Task: estimate the r²SCAN result for SrAu2 (Imma).
Answer: field gradient Vzz (Sr) -0.65 ×10²¹ V/m², field gradient's asymmetry (Sr) 0.67, quadrupole coupling size (Sr) 4.82 MHz and highest NQR line (Sr) 0.774 MHz

Task: estimate the r²SCAN result for Mg2Ni3P (P63/mmc).
Answer: interband ε2 (3 eV) 14 and interband ε2 (5 eV) 7.3

Task: estimate the r²SCAN result for La2Pd9Sb3 (Cmcm).
Answer: states at the Fermi level per eV per atom of its element (La 5d) 0.53, states at the Fermi level per eV per atom of its element (La 4f) 0.055, states at the Fermi level per eV per atom of its element (Pd 4d) 0.28, states at the Fermi level per eV per atom of its element (Sb 5s) 0.059 and states at the Fermi level per eV per atom of its element (Sb 5p) 0.45

Task: estimate the r2SCAN+U result for TiNb3(PO4)6 (P1).
Answer: net magnetic moment 0.03 μB per atom

When LaCu3Cr4O12 (Im-3) is measured, the Néel temperature is 220 K (quadruple perovskite, coincides with Cu-Cr charge transfer).
Task: estimate the r²SCAN result for LaCu3Cr4O12 (Im-3).
Answer: Neel temperature 333 K, mean field temperature 438 K, Curie Weiss temperature -473 K, magnon bandwidth 97 meV and fastest magnon speed 33 km/s

Q: What does r2SCAN+SOC give for TlF3 (Im-3)?
A: The r2SCAN gap with the coupling is 2.16 eV.

Task: estimate the r2SCAN+rVV10 result for Ac2CdCl8 (C2/m).
Answer: energy above hull 78 meV/atom, cohesive energy 4.24 eV/atom, density 4.60 g/cm³ and formation energy with spin-orbit coupling -2.461 eV/atom

Q: What does r²SCAN give for Ti3IrCu2 (Cmmm)?
A: The mean Bader charge (Ti) is 1.36 e, the mean Bader charge (Ir) is -1.94 e and the mean Bader charge (Cu) is -1.07 e.

Task: estimate the r2SCAN+rVV10 result for CsRb2ZnCl5 (I4/mcm).
Answer: nearest neighbours (Zn–Cl) 2.26 Å, nearest neighbours (Rb–Cl) 3.24 Å and nearest neighbours (Cs–Cl) 3.54 Å

Q: What does r²SCAN give for TiNbNi (Fmmm)?
A: The mean Bader basin volume (Ti) is 11.2 Å³, the mean Bader basin volume (Nb) is 18.1 Å³ and the mean Bader basin volume (Ni) is 15.8 Å³.

Task: estimate the r2SCAN+rVV10 result for LiIn2SnBr5 (Cmc21).
Answer: electrons per atom (filled shells, Br 4p) 5.4 and band centre from the valence band top (filled shells, Br 4p) -2.77 eV

Q: What does r²SCAN give for Nb4NiP (P4/mcc)?
A: The shear modulus is 106 GPa, the Young's modulus is 272 GPa, the Poisson ratio is 0.28, the density is 8.18 g/cm³, the hydrostatic bulk modulus is 206 GPa and the universal anisotropy index is 0.02.

Q: What does r²SCAN give for Rb3PdF5 (P4/mbm)?
A: The mean Bader charge (Rb) is 0.90 e, the mean Bader charge (Pd) is 1.04 e and the mean Bader charge (F) is -0.75 e.

Q: What does r²SCAN give for PdAu6Al (Amm2)?
A: The reflectance (450 nm) is 51 %, the reflectance (550 nm) is 59 %, the reflectance (633 nm) is 71 % and the reflectance (650 nm) is 73 %.

Q: What does HSE06 give for K3ScSb2 (Ibam)?
A: The theoretical least direct gap is 1.68 eV, the theoretical band gap with spin-orbit coupling is 1.65 eV and the theoretical least direct gap with spin-orbit coupling is 1.65 eV.

Task: estimate the r²SCAN result for Cu3V4Se8 (Cm).
Answer: states at the Fermi level 0.20 per eV per atom

Q: What does r2SCAN+U give for Y2FeO5 (Pnma)?
A: The magnetisation is 0.44 T and the spin polarisation at Fermi level is 100 %.

Q: What does r²SCAN give for ZrRhIn2 (Cmcm)?
A: The absorption of a small sphere in water (400 to 700 nm) is 15 μm²/μm³ and the absorption of a small sphere in water (700 to 1350 nm) is 3.8 μm²/μm³.

Q: What does r²SCAN give for LaMnCo2 (Pmmn)?
A: The formation energy is 0.07 eV per atom.

Task: estimate the r2SCAN+U shifted to the HSE06 gap result for Co(PO4)(OH) (P-1).
Answer: refractive index at long wavelengths 2.44, electronic permittivity 5.93, refractive index at 589 nm 3.01, birefringence at long wavelengths 0.235, birefringence at 589 nm 0.732 and onset of direct absorption at 1 per μm 2.20 eV

Q: What does r²SCAN give for Y2CoPt3Ge4 (P-4m2)?
A: The log moment slope with log volume is 1.43 and the hydrostatic bulk modulus is 138 GPa.

Task: estimate the r²SCAN result for ScZr2Pd9 (P4/mmm).
Answer: states at the Fermi level 0.11 per eV per atom

Task: estimate the r²SCAN result for CaMg2Ag (P4/nmm).
Answer: plasma frequency 5.61 eV, rms Fermi velocity 7.51 ×10⁵ m/s, resistivity times mean free path 12.6 ×10⁻¹⁶ Ω m², lowest plasma frequency 5.57 eV, highest plasma frequency 5.63 eV and resistivity times mean free path along best axis 12.4 ×10⁻¹⁶ Ω m²

Task: estimate the r2SCAN+rVV10 result for RbAu3Se2 (P-3m1).
Answer: nearest neighbours (Au–Se) 2.46 Å and nearest neighbours (Rb–Se) 3.62 Å

Q: What does r²SCAN give for Sr2Ni4SbAs3 (P-4m2)?
A: The width of hyperbolic range is 0.00 eV and the mean interband ε2 from 800 to 2500 nm is 28.

Task: estimate the r2SCAN+rVV10 result for Ba2(H2PO3)2(C2O4) (C2/c).
Answer: field gradient Vzz (Ba) 8.97 ×10²¹ V/m², field gradient's asymmetry (Ba) 0.36, quadrupole coupling size (Ba) 51.2 MHz, highest NQR line (Ba) 26.1 MHz, field gradient Vzz (C) 3.83 ×10²¹ V/m² and field gradient's asymmetry (C) 0.32

Task: estimate the r2SCAN+rVV10 result for Cd2TeSe (I-42d).
Answer: field gradient Vzz (Cd) -1.24 ×10²¹ V/m², field gradient's asymmetry (Cd) 0.65, field gradient Vzz (Te) -2.81 ×10²¹ V/m², field gradient's asymmetry (Te) 0.00, field gradient Vzz (Se) 1.92 ×10²¹ V/m² and field gradient's asymmetry (Se) 0.00

Task: estimate the r²SCAN result for LaZr4Zn5 (P4/mmm).
Answer: hydrostatic bulk modulus 95.0 GPa

Q: What does r²SCAN give for Ba2MgB2S6 (C2/m)?
A: The theoretical least direct gap slope with log volume is 1.86 eV and the hydrostatic bulk modulus is 41.3 GPa.

Q: What does r2SCAN+rVV10 give for C5H6OS2 (P21/c)?
A: The mean Bader charge (C) is 0.11 e, the mean Bader charge (H) is 0.05 e, the mean Bader charge (O) is -1.20 e and the mean Bader charge (S) is 0.18 e.

Q: What does r²SCAN give for NbIrCuAl (F-43m)?
A: The nearest neighbours (Ir–Al) is 2.67 Å, the nearest neighbours (Nb–Cu) is 2.67 Å and the nearest neighbours (Nb–Ir) is 2.67 Å.

Q: What does r²SCAN give for CeRuH6 (R-3m)?
A: The formation energy is -0.34 eV per atom.